{"formula": "ordered Mg0.4Zn0.6S0.4Te0.6", "sg": "R3m, rhombohedral", "xc": "PET-MAD-S 1.6 (machine-learned potential)", "stiffness matrix element C44 [GPa]": 17.84, "Poisson's ratio (Voigt–Reuss–Hill average)": 0.308, "longitudinal sound velocity v_l (polycrystalline) [km/s]": 4.215, "aggregate shear-wave velocity V_S [km/s]": 2.221, "Θ_D (elastic) [K]": 248.5}
{"formula": "AgHS", "sg": "Aem2", "xc": "LDA", "remark": "without LO-TO splitting", "highest-frequency Γ mode without LO–TO splitting [1/cm]": 2127}
{"formula": "Pb2IrRhN2", "sg": "Pmmm, orthorhombic", "xc": "HSE06", "frequency of the lowest Γ-point optical mode (negative values denote imaginary frequencies) [1/cm]": -27.46}
{"formula": "TaNi2In", "sg": "Fm-3m, cubic", "xc": "r²SCAN", "enthalpy of formation [eV/atom]": -0.19}
{"formula": "VNi2Zn", "sg": "P4/mmm, tetragonal", "xc": "PBEsol+SOC", "density of states within about 0.2 eV of the Fermi energy [states/eV per atom]": 0.666}
{"formula": "WP (tungsten phosphide)", "sg": "I41md, tetragonal", "xc": "LDA", "remark": "doubtful: it includes the strain energy of another functional's geometry", "structural energy difference relative to the Pnma form [meV per atom]": 7.62}
{"formula": "Cu2AlTlSe4", "sg": "I-4, tetragonal", "xc": "PBEsol", "enthalpy of formation [eV/atom]": -0.39}
{"formula": "TaVGe", "sg": "Fmmm", "case": "on the lattice of TaNbGe", "xc": "r²SCAN", "intrinsic resistivity at 300 K [μΩ·cm]": 80.6}